Relaxed structures from a DFT study of the reaction OH* + H2O2 → OOH* + H2O (surface group's replacement) on hydroxylated wurtzite ZnO(0001), with 5.6 bridging OH per nm²

They can include metastable forms and reference structures, such as a clean host or a free molecule. Learned potentials proposed many of the starting structures, and made any amorphous part.

A slab (H14O56Zn48), relaxed in r2SCAN+rVV10 with the first 54 atoms held:
118
Lattice="11.174 0 0 -5.587 9.677 0 0 0 27.5" pbc="T T F"
H 0.863 1.576 6
H 6.45 1.576 6
H 0.863 4.802 6
H 6.45 4.801 6
H 0.863 8.027 6
H 6.45 8.027 6
O 0.86 1.577 6.964
O 6.447 1.577 6.964
O 3.672 3.197 6.997
O 9.259 3.197 6.997
O 0.86 4.803 6.964
O 6.447 4.803 6.964
O -1.915 6.423 6.997
O 3.672 6.423 6.997
O 0.86 8.028 6.964
O 6.447 8.029 6.964
O -1.915 9.648 6.997
O 3.672 9.649 6.997
Zn 4.475 1.585 7.592
Zn 10.062 1.585 7.592
Zn 1.898 3.19 7.625
Zn 7.486 3.19 7.625
Zn -1.112 4.81 7.592
Zn 4.475 4.81 7.592
Zn -3.689 6.416 7.625
Zn 1.899 6.416 7.625
Zn -1.112 8.036 7.592
Zn 4.475 8.036 7.592
Zn -3.689 9.642 7.625
Zn 1.898 9.642 7.625
O 4.606 1.587 9.586
O 10.193 1.587 9.586
O 1.751 3.179 9.559
O 7.339 3.179 9.559
O -0.981 4.812 9.586
O 4.606 4.812 9.586
O 1.752 6.405 9.559
O 7.339 6.405 9.559
O -0.981 8.038 9.586
O 4.606 8.038 9.586
O -3.836 9.63 9.559
O 1.751 9.63 9.559
Zn 3.638 3.2 10.166
Zn 9.225 3.2 10.166
Zn -1.949 6.425 10.166
Zn 3.638 6.425 10.166
Zn -1.949 9.651 10.166
Zn 3.638 9.651 10.166
Zn 0.864 1.565 10.272
Zn 6.451 1.565 10.272
Zn 0.864 4.791 10.272
Zn 6.451 4.79 10.272
Zn 0.864 8.016 10.272
Zn 6.451 8.016 10.272
O 3.59 3.184 12.14
O 9.175 3.201 12.137
O -1.981 6.417 12.128
O -1.995 9.63 12.139
O 3.583 9.651 12.138
O 0.894 1.574 12.234
O 6.481 1.581 12.236
O 0.875 4.763 12.212
O 6.461 4.76 12.209
O 3.613 6.417 12.157
O 0.865 8.067 12.216
O 6.46 8.072 12.208
Zn 4.566 1.565 12.7
Zn 10.152 1.59 12.692
Zn -1.026 4.799 12.721
Zn 4.575 4.77 12.709
Zn -1.033 8.031 12.746
Zn 4.572 8.067 12.701
Zn 1.722 6.417 12.822
Zn 7.333 6.416 12.821
Zn 1.789 3.177 12.978
Zn 7.381 3.184 12.989
Zn -3.789 9.651 12.984
Zn 1.783 9.653 12.981
O 4.55 1.543 14.625
O 10.14 1.595 14.617
O -1.003 4.841 14.66
O 4.561 4.806 14.677
O 7.269 6.424 14.75
O -1.035 7.957 14.69
O 4.552 8.029 14.666
O 1.74 6.422 14.788
Zn 3.618 6.416 14.929
O 1.83 3.195 14.982
O 7.416 3.209 14.993
O -3.763 9.642 14.984
O 1.818 9.643 14.986
Zn -2.046 6.385 15.16
Zn -1.839 3.215 15.36
Zn 3.74 3.157 15.354
Zn -1.849 9.6 15.387
Zn 3.729 9.671 15.356
Zn 0.696 1.579 15.594
Zn 6.281 1.584 15.599
Zn 0.741 4.826 15.6
Zn 6.321 4.838 15.634
Zn 0.72 8.012 15.62
Zn 6.316 8.019 15.6
O -0.276 3.206 16.714
O 5.288 3.169 16.717
O -0.283 9.623 16.724
O 5.279 9.661 16.714
O 0.404 6.429 17.042
O 6.049 6.427 16.983
O -2.045 6.081 17.219
H -1.038 6.309 17.35
H -3.69 6.907 17.615
H 10.765 0.018 17.669
H 5.181 3.103 17.67
H -0.433 3.259 17.66
H 5.369 6.405 17.662
H -0.462 9.511 17.661
H 0.943 6.426 17.837
O -2.753 7.244 17.759

A slab (H14O56Zn48), relaxed in r2SCAN+rVV10 with the first 54 atoms held:
118
Lattice="11.174 0 0 -5.587 9.677 0 0 0 27.5" pbc="T T F"
H 0.863 1.576 6
H 6.45 1.576 6
H 0.863 4.802 6
H 6.45 4.801 6
H 0.863 8.027 6
H 6.45 8.027 6
O 0.86 1.577 6.964
O 6.447 1.577 6.964
O 3.672 3.197 6.997
O 9.259 3.197 6.997
O 0.86 4.803 6.964
O 6.447 4.803 6.964
O -1.915 6.423 6.997
O 3.672 6.423 6.997
O 0.86 8.028 6.964
O 6.447 8.029 6.964
O -1.915 9.648 6.997
O 3.672 9.649 6.997
Zn 4.475 1.585 7.592
Zn 10.062 1.585 7.592
Zn 1.898 3.19 7.625
Zn 7.486 3.19 7.625
Zn -1.112 4.81 7.592
Zn 4.475 4.81 7.592
Zn -3.689 6.416 7.625
Zn 1.899 6.416 7.625
Zn -1.112 8.036 7.592
Zn 4.475 8.036 7.592
Zn -3.689 9.642 7.625
Zn 1.898 9.642 7.625
O 4.606 1.587 9.586
O 10.193 1.587 9.586
O 1.751 3.179 9.559
O 7.339 3.179 9.559
O -0.981 4.812 9.586
O 4.606 4.812 9.586
O 1.752 6.405 9.559
O 7.339 6.405 9.559
O -0.981 8.038 9.586
O 4.606 8.038 9.586
O -3.836 9.63 9.559
O 1.751 9.63 9.559
Zn 3.638 3.2 10.166
Zn 9.225 3.2 10.166
Zn -1.949 6.425 10.166
Zn 3.638 6.425 10.166
Zn -1.949 9.651 10.166
Zn 3.638 9.651 10.166
Zn 0.864 1.565 10.272
Zn 6.451 1.565 10.272
Zn 0.864 4.791 10.272
Zn 6.451 4.79 10.272
Zn 0.864 8.016 10.272
Zn 6.451 8.016 10.272
O 3.595 3.197 12.11
O 9.175 3.221 12.143
O 3.585 6.433 12.117
O -1.999 6.454 12.14
O -1.983 9.625 12.139
O 3.589 9.665 12.126
O 0.882 1.536 12.224
O 6.486 1.581 12.227
O 0.863 4.768 12.235
O 6.477 4.786 12.219
O 6.461 8.032 12.222
O 0.88 8.016 12.25
Zn 4.562 1.578 12.663
Zn 10.144 1.601 12.691
Zn -1.054 4.843 12.723
Zn 4.562 4.816 12.659
Zn 4.554 8.047 12.688
Zn -1.028 8.035 12.793
Zn 1.796 3.142 12.895
Zn 1.786 6.379 12.906
Zn 7.352 6.413 12.93
Zn 1.789 9.644 12.927
Zn 7.37 3.191 12.974
Zn -3.784 9.616 12.972
O 4.551 1.628 14.574
O 10.118 1.653 14.622
O 4.505 4.852 14.569
O 4.481 8.076 14.609
O -1.07 4.929 14.667
O -0.978 8.052 14.752
O 1.826 3.085 14.89
O 1.783 6.291 14.922
O 7.287 6.408 14.899
O 7.379 3.191 14.997
O -3.747 9.601 14.968
O 1.803 9.654 14.95
Zn 9.308 0.029 15.333
Zn 3.727 3.229 15.296
Zn -1.867 3.271 15.338
Zn 3.705 6.443 15.33
Zn 3.759 0.022 15.401
Zn 0.737 4.661 15.386
Zn -2.009 6.494 15.424
Zn 0.864 7.992 15.429
Zn 6.279 1.585 15.526
Zn 0.7 1.53 15.551
Zn 6.22 4.823 15.566
Zn 6.239 8.029 15.573
O 10.88 0.032 16.681
O -0.24 3.317 16.671
O 5.164 3.384 16.749
O 5.233 6.496 16.705
O 5.12 0.465 16.89
O -1.645 6.734 17.317
H 4.802 1.206 17.42
O 0.704 7.394 17.351
H -0.338 7.097 17.468
H 10.758 0.065 17.633
H -0.302 3.454 17.62
H 4.962 3.72 17.627
H 5.077 6.595 17.648
H -1.934 6.055 17.929
H 0.371 9.171 17.909
O 0.919 8.448 18.331

A slab (H14O56Zn48), relaxed in r2SCAN+rVV10 with the first 54 atoms held:
118
Lattice="11.174 0 0 -5.587 9.677 0 0 0 27.5" pbc="T T F"
H 0.863 1.576 6
H 6.45 1.576 6
H 0.863 4.802 6
H 6.45 4.801 6
H 0.863 8.027 6
H 6.45 8.027 6
O 0.86 1.577 6.964
O 6.447 1.577 6.964
O 3.672 3.197 6.997
O 9.259 3.197 6.997
O 0.86 4.803 6.964
O 6.447 4.803 6.964
O -1.915 6.423 6.997
O 3.672 6.423 6.997
O 0.86 8.028 6.964
O 6.447 8.029 6.964
O -1.915 9.648 6.997
O 3.672 9.649 6.997
Zn 4.475 1.585 7.592
Zn 10.062 1.585 7.592
Zn 1.898 3.19 7.625
Zn 7.486 3.19 7.625
Zn -1.112 4.81 7.592
Zn 4.475 4.81 7.592
Zn -3.689 6.416 7.625
Zn 1.899 6.416 7.625
Zn -1.112 8.036 7.592
Zn 4.475 8.036 7.592
Zn -3.689 9.642 7.625
Zn 1.898 9.642 7.625
O 4.606 1.587 9.586
O 10.193 1.587 9.586
O 1.751 3.179 9.559
O 7.339 3.179 9.559
O -0.981 4.812 9.586
O 4.606 4.812 9.586
O 1.752 6.405 9.559
O 7.339 6.405 9.559
O -0.981 8.038 9.586
O 4.606 8.038 9.586
O -3.836 9.63 9.559
O 1.751 9.63 9.559
Zn 3.638 3.2 10.166
Zn 9.225 3.2 10.166
Zn -1.949 6.425 10.166
Zn 3.638 6.425 10.166
Zn -1.949 9.651 10.166
Zn 3.638 9.651 10.166
Zn 0.864 1.565 10.272
Zn 6.451 1.565 10.272
Zn 0.864 4.791 10.272
Zn 6.451 4.79 10.272
Zn 0.864 8.016 10.272
Zn 6.451 8.016 10.272
O 9.199 3.197 12.126
O -1.99 6.402 12.144
O 3.587 6.426 12.14
O -2.003 9.639 12.138
O 3.592 9.656 12.139
O 0.864 1.531 12.211
O 6.462 1.529 12.208
O 3.613 3.198 12.155
O 0.857 4.841 12.217
O 6.464 4.846 12.209
O 0.895 8.028 12.235
O 6.484 8.023 12.236
Zn 4.573 1.547 12.697
Zn 10.141 1.581 12.738
Zn 4.579 4.844 12.705
Zn -1.021 8.021 12.693
Zn 4.568 8.044 12.694
Zn 1.717 3.186 12.805
Zn 7.342 3.187 12.811
Zn -1.036 4.803 12.769
Zn 1.785 6.422 12.978
Zn 7.388 6.424 12.986
Zn -3.803 9.63 12.984
Zn 1.798 9.629 12.984
O -1.034 8.022 14.618
O 4.556 8.055 14.62
O 4.553 1.594 14.663
O 10.145 1.639 14.678
O 7.269 3.183 14.731
O -1.041 4.736 14.721
O 4.564 4.804 14.675
O 1.734 3.182 14.763
Zn 3.604 3.202 14.908
O 1.825 6.405 14.981
O 7.421 6.412 14.99
O 1.829 9.645 14.989
O -3.767 9.651 14.986
Zn 9.128 3.177 15.233
Zn -1.835 6.404 15.381
Zn 3.735 6.45 15.357
Zn -1.858 9.627 15.353
Zn 3.749 9.673 15.367
Zn 0.714 1.621 15.623
Zn 6.31 1.599 15.589
Zn 0.737 4.784 15.618
Zn 6.329 4.793 15.601
Zn 0.695 8.037 15.601
Zn 6.285 8.037 15.6
O 10.898 0 16.718
O -0.27 6.462 16.719
O 5.283 6.451 16.713
O -0.306 9.67 16.708
O 6.181 3.23 16.997
O 0.453 3.257 17.034
O 8.68 2.851 17.246
H 7.686 3.089 17.323
H 10.731 0.101 17.659
H 1.125 3.229 17.721
H -0.447 6.399 17.661
H 5.184 6.501 17.667
H -0.406 9.642 17.663
H 5.619 3.254 17.777
H -0.9 3.662 17.79
O -1.844 3.851 18.094

A slab (H14O56Zn48), relaxed in r2SCAN+rVV10 with the first 54 atoms held:
118
Lattice="11.174 0 0 -5.587 9.677 0 0 0 27.5" pbc="T T F"
H 0.863 1.576 6
H 6.45 1.576 6
H 0.863 4.802 6
H 6.45 4.802 6
H 0.863 8.027 6
H 6.45 8.027 6
O 0.86 1.577 6.964
O 6.447 1.577 6.964
O 3.672 3.197 6.997
O 9.259 3.197 6.997
O 0.86 4.803 6.964
O 6.447 4.803 6.964
O -1.915 6.423 6.997
O 3.672 6.423 6.997
O 0.86 8.028 6.964
O 6.447 8.029 6.964
O -1.915 9.648 6.997
O 3.672 9.648 6.997
Zn 4.475 1.585 7.592
Zn 10.062 1.585 7.592
Zn 1.898 3.19 7.626
Zn 7.486 3.19 7.626
Zn -1.112 4.81 7.592
Zn 4.475 4.81 7.592
Zn -3.688 6.416 7.626
Zn 1.898 6.416 7.626
Zn -1.112 8.036 7.592
Zn 4.475 8.036 7.592
Zn -3.688 9.642 7.626
Zn 1.898 9.642 7.626
O 4.606 1.587 9.586
O 10.193 1.587 9.586
O 1.752 3.179 9.559
O 7.339 3.179 9.559
O -0.981 4.812 9.586
O 4.606 4.812 9.586
O 1.752 6.405 9.559
O 7.339 6.405 9.559
O -0.981 8.038 9.586
O 4.606 8.038 9.586
O -3.836 9.63 9.559
O 1.752 9.63 9.559
Zn 3.638 3.2 10.166
Zn 9.225 3.2 10.166
Zn -1.949 6.425 10.166
Zn 3.638 6.425 10.166
Zn -1.949 9.651 10.166
Zn 3.638 9.651 10.166
Zn 0.864 1.565 10.272
Zn 6.451 1.565 10.272
Zn 0.864 4.791 10.272
Zn 6.451 4.79 10.272
Zn 0.864 8.016 10.272
Zn 6.451 8.016 10.272
O 3.623 3.203 12.132
O 9.19 3.202 12.134
O -2.005 6.412 12.11
O -1.991 9.641 12.126
O 3.626 9.625 12.14
O 0.898 1.566 12.219
O 6.485 1.586 12.218
O 0.877 4.785 12.243
O 6.444 4.774 12.216
O 3.571 6.42 12.154
O 0.882 8.047 12.237
O 6.438 8.053 12.221
Zn 4.572 1.575 12.691
Zn 10.16 1.583 12.683
Zn -1.043 4.823 12.719
Zn -1.045 8.018 12.685
Zn 4.554 4.823 12.764
Zn 4.554 8.005 12.787
Zn 1.818 3.16 12.906
Zn 7.381 3.194 12.945
Zn 1.755 6.417 12.932
Zn 7.338 6.414 12.866
Zn -3.792 9.633 12.949
Zn 1.815 9.67 12.909
O 4.576 1.537 14.613
O 10.164 1.61 14.609
O -1.066 7.953 14.61
O -1.056 4.879 14.664
O 4.524 4.85 14.704
O 4.514 7.959 14.744
O 7.269 6.419 14.794
O 7.45 0.036 14.911
O 1.872 3.129 14.906
O 7.434 3.19 14.942
O -3.744 9.645 14.946
O 1.62 6.426 14.973
Zn -1.836 3.215 15.325
Zn -1.833 9.6 15.327
Zn 3.766 9.667 15.347
Zn 3.778 3.166 15.357
Zn 0.754 4.683 15.389
Zn -2.026 6.423 15.357
Zn 3.557 6.394 15.426
Zn 0.718 8.155 15.374
Zn 6.348 4.782 15.526
Zn 0.726 1.57 15.572
Zn 6.305 1.593 15.587
Zn 6.335 8.063 15.557
O 10.883 0.096 16.694
O 5.312 3.063 16.692
O -0.218 3.316 16.667
O -0.224 9.495 16.659
O 3.738 6.06 17.344
O -2.14 6.751 17.282
O 6.144 5.738 17.371
H -3.478 6.948 17.448
O 6.616 7.13 17.42
H 5.042 5.898 17.457
H 5.226 3.14 17.646
H -0.259 3.323 17.627
H -0.418 9.251 17.568
H 5.285 9.603 17.64
H -1.857 6.028 17.847
H 3.436 6.747 17.942

A slab (H12O55Zn48), relaxed in r2SCAN+rVV10 with the first 54 atoms held:
115
Lattice="11.174 0 0 -5.587 9.677 0 0 0 27.5" pbc="T T F"
H 0.863 1.576 6
H 6.45 1.576 6
H 0.863 4.802 6
H 6.45 4.801 6
H 0.863 8.027 6
H 6.45 8.027 6
O 0.86 1.577 6.964
O 6.447 1.577 6.964
O 3.672 3.197 6.997
O 9.259 3.197 6.997
O 0.86 4.803 6.964
O 6.447 4.803 6.964
O -1.915 6.423 6.997
O 3.672 6.423 6.997
O 0.86 8.028 6.964
O 6.447 8.029 6.964
O -1.915 9.648 6.997
O 3.672 9.649 6.997
Zn 4.475 1.585 7.592
Zn 10.062 1.585 7.592
Zn 1.898 3.19 7.625
Zn 7.486 3.19 7.625
Zn -1.112 4.81 7.592
Zn 4.475 4.81 7.592
Zn -3.689 6.416 7.625
Zn 1.899 6.416 7.625
Zn -1.112 8.036 7.592
Zn 4.475 8.036 7.592
Zn -3.689 9.642 7.625
Zn 1.898 9.642 7.625
O 4.606 1.587 9.586
O 10.193 1.587 9.586
O 1.751 3.179 9.559
O 7.339 3.179 9.559
O -0.981 4.812 9.586
O 4.606 4.812 9.586
O 1.752 6.405 9.559
O 7.339 6.405 9.559
O -0.981 8.038 9.586
O 4.606 8.038 9.586
O -3.836 9.63 9.559
O 1.751 9.63 9.559
Zn 3.638 3.2 10.166
Zn 9.225 3.2 10.166
Zn -1.949 6.425 10.166
Zn 3.638 6.425 10.166
Zn -1.949 9.651 10.166
Zn 3.638 9.651 10.166
Zn 0.864 1.565 10.272
Zn 6.451 1.565 10.272
Zn 0.864 4.791 10.272
Zn 6.451 4.79 10.272
Zn 0.864 8.016 10.272
Zn 6.451 8.016 10.272
O 3.578 3.192 12.135
O 9.166 3.211 12.124
O -1.991 6.401 12.126
O 3.598 6.438 12.127
O -1.989 9.638 12.118
O 3.593 9.672 12.139
O 0.872 1.557 12.248
O 6.467 1.563 12.221
O 0.899 4.797 12.247
O 6.453 4.803 12.222
O 0.89 8.047 12.221
O 6.473 7.995 12.222
Zn 4.56 1.578 12.683
Zn 10.122 1.615 12.728
Zn -1.028 4.799 12.727
Zn 4.548 4.813 12.693
Zn -1.025 8.017 12.68
Zn 4.562 8.056 12.688
Zn 1.781 3.166 12.94
Zn 7.352 3.186 12.929
Zn 1.791 6.446 12.919
Zn -3.79 9.598 12.902
Zn 7.385 6.389 12.959
Zn 1.788 9.648 12.976
O 4.499 1.575 14.606
O 4.47 4.825 14.621
O -1.055 8.004 14.593
O 4.554 8.109 14.618
O 10.109 1.708 14.668
O -0.979 4.778 14.656
O 7.291 3.188 14.894
O 1.82 6.492 14.924
O -3.764 9.544 14.903
O 1.763 3.113 15.019
O 7.411 6.361 14.952
O 1.815 9.664 14.976
Zn 9.314 0.045 15.343
Zn 3.717 3.186 15.339
Zn 3.729 6.486 15.308
Zn -1.858 9.612 15.305
Zn 0.726 1.436 15.402
Zn 9.172 3.267 15.427
Zn 0.843 4.834 15.371
Zn -1.844 6.384 15.375
Zn 6.299 7.971 15.549
Zn 6.245 1.582 15.568
Zn 6.238 4.794 15.561
Zn 0.659 8.05 15.598
O 10.922 0.1 16.682
O 5.268 3.208 16.704
O 5.296 6.467 16.674
O -0.318 9.656 16.678
O -0.466 6.684 16.863
O 0.217 5.417 17.225
O -1.569 3.659 17.27
H -0.577 4.763 17.384
H 10.801 0.315 17.611
H 5.163 6.516 17.624
H -0.436 9.507 17.62
H 5.128 3.203 17.654
H 8.923 3.579 17.939

A slab (H12O55Zn48), relaxed in r2SCAN+rVV10 with the first 54 atoms held:
115
Lattice="11.174 0 0 -5.587 9.677 0 0 0 27.5" pbc="T T F"
H 0.863 1.576 6
H 6.45 1.576 6
H 0.863 4.802 6
H 6.45 4.801 6
H 0.863 8.027 6
H 6.45 8.027 6
O 0.86 1.577 6.964
O 6.447 1.577 6.964
O 3.672 3.197 6.997
O 9.259 3.197 6.997
O 0.86 4.803 6.964
O 6.447 4.803 6.964
O -1.915 6.423 6.997
O 3.672 6.423 6.997
O 0.86 8.028 6.964
O 6.447 8.029 6.964
O -1.915 9.648 6.997
O 3.672 9.649 6.997
Zn 4.475 1.585 7.592
Zn 10.062 1.585 7.592
Zn 1.898 3.19 7.625
Zn 7.486 3.19 7.625
Zn -1.112 4.81 7.592
Zn 4.475 4.81 7.592
Zn -3.689 6.416 7.625
Zn 1.899 6.416 7.625
Zn -1.112 8.036 7.592
Zn 4.475 8.036 7.592
Zn -3.689 9.642 7.625
Zn 1.898 9.642 7.625
O 4.606 1.587 9.586
O 10.193 1.587 9.586
O 1.751 3.179 9.559
O 7.339 3.179 9.559
O -0.981 4.812 9.586
O 4.606 4.812 9.586
O 1.752 6.405 9.559
O 7.339 6.405 9.559
O -0.981 8.038 9.586
O 4.606 8.038 9.586
O -3.836 9.63 9.559
O 1.751 9.63 9.559
Zn 3.638 3.2 10.166
Zn 9.225 3.2 10.166
Zn -1.949 6.425 10.166
Zn 3.638 6.425 10.166
Zn -1.949 9.651 10.166
Zn 3.638 9.651 10.166
Zn 0.864 1.565 10.272
Zn 6.451 1.565 10.272
Zn 0.864 4.791 10.272
Zn 6.451 4.79 10.272
Zn 0.864 8.016 10.272
Zn 6.451 8.016 10.272
O 3.597 3.217 12.133
O 9.18 3.175 12.146
O 3.577 6.445 12.136
O -1.943 9.624 12.132
O 3.614 9.664 12.132
O 0.883 1.542 12.229
O 6.465 1.633 12.201
O 0.891 4.765 12.23
O 6.429 4.779 12.229
O -1.994 6.438 12.167
O 0.903 8 12.217
O 6.439 8.04 12.208
Zn 4.564 1.601 12.683
Zn -1.019 4.786 12.655
Zn -0.971 8.044 12.747
Zn 10.16 1.58 12.763
Zn 4.522 4.844 12.767
Zn 4.541 8.038 12.761
Zn 1.764 9.67 12.825
Zn 1.799 3.139 12.924
Zn 7.293 6.413 12.86
Zn -3.765 9.61 12.911
Zn 7.376 3.205 12.988
Zn 1.786 6.385 12.98
O 4.54 1.613 14.602
O -1.049 4.832 14.608
O 10.185 1.594 14.729
O 4.427 4.928 14.698
O -0.885 7.963 14.733
O 4.551 8.12 14.69
O 7.307 0.112 14.76
O 1.813 3.038 14.933
Zn -1.984 6.444 14.919
O 7.313 6.421 14.852
O -3.638 9.542 14.864
O 7.416 3.263 14.988
O 1.682 6.291 14.953
Zn 9.173 0.035 15.232
Zn 3.723 3.226 15.311
Zn -1.755 9.629 15.329
Zn -1.851 3.225 15.407
Zn 0.748 4.646 15.414
Zn 0.804 1.411 15.557
Zn 6.276 1.649 15.558
Zn 6.211 4.855 15.6
Zn 3.632 6.572 15.554
Zn 0.947 8.147 15.608
Zn 6.318 8.052 15.606
O 5.372 0.005 16.692
O 5.281 3.218 16.694
O -0.306 3.458 16.737
O 5.439 6.453 16.759
O 2.538 7.8 16.904
O -5.315 9.653 16.938
O 3.194 9.1 17.193
H 4.126 8.877 17.405
H 5.167 3.219 17.648
H 5.314 0.017 17.651
H -0.409 3.607 17.68
H 5.354 6.446 17.716
H 0.785 0.018 17.75

A slab (H12O55Zn48), relaxed in r2SCAN+rVV10 with the first 54 atoms held:
115
Lattice="11.174 0 0 -5.587 9.677 0 0 0 27.5" pbc="T T F"
H 0.863 1.576 6
H 6.45 1.576 6
H 0.863 4.802 6
H 6.45 4.802 6
H 0.863 8.027 6
H 6.45 8.027 6
O 0.86 1.577 6.964
O 6.447 1.577 6.964
O 3.672 3.197 6.997
O 9.259 3.197 6.997
O 0.86 4.803 6.964
O 6.447 4.803 6.964
O -1.915 6.423 6.997
O 3.672 6.423 6.997
O 0.86 8.028 6.964
O 6.447 8.029 6.964
O -1.915 9.648 6.997
O 3.672 9.648 6.997
Zn 4.475 1.585 7.592
Zn 10.062 1.585 7.592
Zn 1.898 3.19 7.626
Zn 7.486 3.19 7.626
Zn -1.112 4.81 7.592
Zn 4.475 4.81 7.592
Zn -3.688 6.416 7.626
Zn 1.898 6.416 7.626
Zn -1.112 8.036 7.592
Zn 4.475 8.036 7.592
Zn -3.688 9.642 7.626
Zn 1.898 9.642 7.626
O 4.606 1.587 9.586
O 10.193 1.587 9.586
O 1.752 3.179 9.559
O 7.339 3.179 9.559
O -0.981 4.812 9.586
O 4.606 4.812 9.586
O 1.752 6.405 9.559
O 7.339 6.405 9.559
O -0.981 8.038 9.586
O 4.606 8.038 9.586
O -3.836 9.63 9.559
O 1.752 9.63 9.559
Zn 3.638 3.2 10.166
Zn 9.225 3.2 10.166
Zn -1.949 6.425 10.166
Zn 3.638 6.425 10.166
Zn -1.949 9.651 10.166
Zn 3.638 9.651 10.166
Zn 0.864 1.565 10.272
Zn 6.451 1.565 10.272
Zn 0.864 4.791 10.272
Zn 6.451 4.79 10.272
Zn 0.864 8.016 10.272
Zn 6.451 8.016 10.272
O 3.563 3.182 12.139
O 9.17 3.207 12.127
O -1.996 6.405 12.132
O 3.623 6.432 12.116
O -1.975 9.622 12.128
O 3.589 9.675 12.139
O 6.462 1.566 12.225
O 0.894 4.801 12.239
O 6.452 4.787 12.215
O 0.885 8.05 12.22
O 6.473 8.018 12.215
O 0.881 1.569 12.254
Zn 4.555 1.575 12.694
Zn 10.13 1.611 12.725
Zn -1.027 4.799 12.724
Zn 4.547 4.796 12.689
Zn -1.018 8.005 12.717
Zn 4.562 8.059 12.683
Zn 7.359 3.181 12.938
Zn 1.809 6.444 12.884
Zn 7.357 6.394 12.916
Zn -3.779 9.611 12.909
Zn 1.77 3.188 12.97
Zn 1.783 9.648 12.975
O 4.489 1.561 14.621
O 4.484 4.79 14.615
O 4.564 8.113 14.609
O 10.127 1.688 14.669
O -1.001 4.793 14.655
O -1.025 7.941 14.65
O 1.9 6.498 14.848
O 7.316 3.181 14.909
O 7.327 6.373 14.899
O -3.736 9.564 14.911
O 1.812 9.665 14.978
O 1.728 3.182 15.059
Zn 9.313 0.035 15.326
Zn 3.69 3.177 15.345
Zn -1.959 6.374 15.302
Zn 3.773 6.469 15.291
Zn -1.828 9.579 15.327
Zn 0.746 1.462 15.414
Zn 9.205 3.249 15.426
Zn 0.791 4.938 15.433
Zn 6.243 1.578 15.573
Zn 6.235 4.774 15.558
Zn 0.718 8.011 15.616
Zn 6.291 8.004 15.555
O 10.946 0.078 16.675
O 5.262 3.183 16.702
O 5.308 6.454 16.678
O -0.295 9.606 16.696
O 0.285 6.32 16.854
O -1.408 3.714 17.223
O -1.157 6.22 17.193
H -1.252 5.196 17.357
H 10.87 0.194 17.626
H 5.155 6.481 17.626
H -0.433 9.494 17.641
H 5.149 3.179 17.656
H -1.753 3.244 17.984

A slab (H12O55Zn48), relaxed in r2SCAN+rVV10 with the first 54 atoms held:
115
Lattice="11.174 0 0 -5.587 9.677 0 0 0 27.5" pbc="T T F"
H 0.863 1.576 6
H 6.45 1.576 6
H 0.863 4.802 6
H 6.45 4.802 6
H 0.863 8.027 6
H 6.45 8.027 6
O 0.86 1.577 6.964
O 6.447 1.577 6.964
O 3.672 3.197 6.997
O 9.259 3.197 6.997
O 0.86 4.803 6.964
O 6.447 4.803 6.964
O -1.915 6.423 6.997
O 3.672 6.423 6.997
O 0.86 8.028 6.964
O 6.447 8.029 6.964
O -1.915 9.648 6.997
O 3.672 9.648 6.997
Zn 4.475 1.585 7.592
Zn 10.062 1.585 7.592
Zn 1.898 3.19 7.626
Zn 7.486 3.19 7.626
Zn -1.112 4.81 7.592
Zn 4.475 4.81 7.592
Zn -3.688 6.416 7.626
Zn 1.898 6.416 7.626
Zn -1.112 8.036 7.592
Zn 4.475 8.036 7.592
Zn -3.688 9.642 7.626
Zn 1.898 9.642 7.626
O 4.606 1.587 9.586
O 10.193 1.587 9.586
O 1.752 3.179 9.559
O 7.339 3.179 9.559
O -0.981 4.812 9.586
O 4.606 4.812 9.586
O 1.752 6.405 9.559
O 7.339 6.405 9.559
O -0.981 8.038 9.586
O 4.606 8.038 9.586
O -3.836 9.63 9.559
O 1.752 9.63 9.559
Zn 3.638 3.2 10.166
Zn 9.225 3.2 10.166
Zn -1.949 6.425 10.166
Zn 3.638 6.425 10.166
Zn -1.949 9.651 10.166
Zn 3.638 9.651 10.166
Zn 0.864 1.565 10.272
Zn 6.451 1.565 10.272
Zn 0.864 4.791 10.272
Zn 6.451 4.79 10.272
Zn 0.864 8.016 10.272
Zn 6.451 8.016 10.272
O 3.586 3.199 12.121
O 9.173 3.207 12.133
O -2.001 6.431 12.126
O 3.593 6.421 12.124
O -2.013 9.658 12.117
O 3.574 9.652 12.135
O 0.874 1.562 12.228
O 6.481 1.571 12.232
O 0.88 4.78 12.227
O 6.483 4.798 12.229
O 0.893 8.017 12.238
O 6.468 8.021 12.23
Zn 4.559 1.583 12.672
Zn 10.136 1.589 12.691
Zn -1.035 4.821 12.695
Zn 4.567 4.807 12.674
Zn 4.555 8.041 12.686
Zn -1.037 8.051 12.668
Zn 1.786 3.164 12.941
Zn 1.79 6.385 12.924
Zn 7.37 3.186 12.967
Zn 7.372 6.414 12.961
Zn -3.807 9.632 12.959
Zn 1.775 9.638 12.967
O 4.539 1.606 14.588
O 10.094 1.612 14.621
O 4.549 4.816 14.597
O -1.044 4.876 14.627
O -1.046 8.117 14.587
O 4.505 8.053 14.613
O 1.81 3.137 14.942
O 1.808 6.332 14.937
O 7.389 3.182 14.974
O 7.393 6.423 14.961
O -3.804 9.629 14.957
O 1.76 9.614 15.01
Zn -1.869 3.248 15.323
Zn 3.722 3.21 15.302
Zn 3.726 6.418 15.315
Zn -1.87 6.501 15.333
Zn 3.698 9.669 15.331
Zn 3.691 0.017 15.351
Zn 0.721 7.956 15.443
Zn 0.708 4.739 15.529
Zn 0.664 1.558 15.572
Zn 6.238 1.569 15.579
Zn 6.276 4.805 15.57
Zn 6.252 8.028 15.572
O 10.859 0.003 16.697
O 5.272 3.211 16.704
O -0.279 3.27 16.684
O 5.284 6.435 16.688
O -0.324 6.637 16.689
O 5.063 0.103 16.85
H 4.832 0.644 17.611
H -0.397 3.425 17.625
H 5.166 6.479 17.641
H 10.742 0.043 17.65
H 5.156 3.308 17.653
H -0.644 8.149 17.778
O -0.658 7.195 18.012
